Calculated properties

Crystal, Symmetry, Case, Theory, Remark, Result
the aqueous equilibrium [VO2Cl(H2O)3] + Cl⁻ + H⁺ ⇌ [VOCl2(OH)(H2O)2] + H2O, -, -, ωB97M-V/SMD//B3LYP-D4 with 12 explicit outer waters, "not checked against measurements, and ωB97M-V/SMD's mean absolute error on binding constants is 1.8 log units; a species may have a lower form", log K_eq at 25 °C -2.8; standard-state reaction Gibbs free energy (25 °C) 16.0 kJ/mol
gaseous Co(acac)(C4H6), -, "C4H6: butadiene, acac: acetylacetonato", ωB97M(2)//PBE0-D3(BJ), a ground state's spin is unsure, singlet energy relative to the triplet -80.0 kJ/mol
gaseous Mg(acac)2(thf), -, "acac: acetylacetonato, thf: tetrahydrofuran", PBE0-D3(BJ), -, "shortest center-to-ligand Mg-O distance 1.972 Å; longest Mg–O distance from central atom to ligand 2.113 Å; IAO partial charge of the central Mg atom 1.64 e; q_Bader(Mg), central atom 1.77 e"
SiO2 on (001) silicon (model 2), -, "O atom (bonded to 2 Si at 1.62 to 1.64 Å with an angle of 139°; 3.2 Å from the defect's centre; 1.6 Å into the amorphous SiO2 from the interface) at a Si dangling bond (backed by three Si, a centre of the Pb family) (charge -1; 1.2 Å into the Si from the interface) in a stack", HSE06, one small model of the interface, IAO partial charge on O in the ground state -0.91 e
a Ge dangling bond (backed by three Ge) near the interface of GeO2 on Ge(001), -, "1.5 Å into the Ge from interface 2, total charge +1, reaction: Ge-H → bare Ge + H in a nearby bond", HISS, "one path at one site in one model; the products have a lower arrangement; a carrier stays in the bands, so the reacting atoms have another charge; not checked against measurements", reaction energy 1.46 eV
NiCl2(10-14), -, "reaction Ni* + 2 Cl* + 2 pyridine(g) → Ni vacancy + NiCl2(py)2(g) (py = pyridine) at a top Ni atom (originally bonded to 5 Cl), 1.44 nm² cell", HSE06-D3(BJ)//r²SCAN+rVV10, not checked against measurements; a structure isn't fully relaxed; another spin state is close in energy, overall reaction energy per atom removed 0.66 eV
beta-silicon nitride, "P6_3/m, No. 176", "Bi_Si, net magnetization 1 μB (q = -2), 0 μB (q = -3)", r2SCAN, it has rearranged away from the named sites; this method missed its lab check, (−2/−3) triple acceptor level above the valence band 4.56 eV; (−2/−3) triple acceptor level below the conduction band 0.43 eV
the aqueous cleavage of the Ge-O bond of Ge(GeH3)3-OH (a cluster model of germanium) by HF, -, "3 further explicit waters, etchant at 1 mol/L, direct path with no adduct", PBE0-D3(BJ)/SMD//B3LYP-D4, this method missed its lab check; the change with temperature is unreliable, per-bond log10 TST rate (rate in s⁻¹) for 1 M etchant at T = 80 °C -0.2